DFT results

* AuCu4Ga2 (space group #71): r²SCAN 4p-projected electron count per Ga site in the occupied bands 2.5, mean energy of the filled gallium 4p states measured from the Fermi level -4.06 eV
* Br8Ge3Mg (space group #166): r2SCAN+rVV10 shifted to the HSE06 gap real part of the refractive index at 589 nm with the electric field perpendicular to c 2.45, real part of the refractive index for E ∥ c at 589 nm 2.34
* Mg2Pd3Sc (space group #65): r²SCAN λ_dip (reflectance) 460 nm, minimum reflectance of the dip 42 %
* NiPtF6 (space group R-3): HSE06 calculated Eg (direct) 4.38 eV, calculated electronic band gap Eg with SOC included 4.19 eV
* Au2LaPt (space group #15): r²SCAN ΔHf -0.85 eV atom⁻¹
* Ba2Bi6Zn (space group #12): r2SCAN+rVV10 ħω_p 4.36 eV, √⟨v_F²⟩ 7.07 ×10⁵ m/s, product of resistivity and mean free path 19.4 ×10⁻¹⁶ Ω m², lowest plasma frequency ωp 3.28 eV, highest plasma frequency ωp in any direction 4.96 eV, best-axis ρλ 15.9 ×10⁻¹⁶ Ω m²
* AlGa2Y2 (space group #71): r²SCAN density of states at the Fermi level 0.61 per eV per atom
* Ba2BiS5Tl (space group #36): r2SCAN+rVV10 volume 27.3 Å³/atom
* C7H14CdN2O11P2 (space group #2): r2SCAN+rVV10 2p-projected electron count per C site in the occupied bands 2.5, VBM-referenced center of mass of the occupied C 2p partial DOS -5.42 eV, 3p-projected electron count per P site in the occupied bands 1.3, VBM-referenced center of mass of the occupied P 3p partial DOS -5.92 eV, 2p-projected electron count per O site in the occupied bands 5.0, VBM-referenced center of mass of the occupied O 2p partial DOS -3.76 eV
* Br8In2Sn3 (space group #12): r2SCAN+rVV10 ΔHf -0.74 eV atom⁻¹
* CaAlCmO4 (space group I4mm): r2SCAN shifted to the HSE06 gap zero-frequency electronic refractive index 1.97, high-frequency dielectric constant 3.90, n(589 nm) 2.01, birefringence in the long-wavelength limit 0.019, birefringence (λ = 589 nm) 0.018, Abbe value 45
* CoIn3Y4 (space group #123): r²SCAN σ_abs/V for a small spherical nanoparticle in water at λ = 400–700 nm 14 μm²/μm³, σ_abs/V for a small spherical nanoparticle in water at λ = 700–1350 nm 5.6 μm²/μm³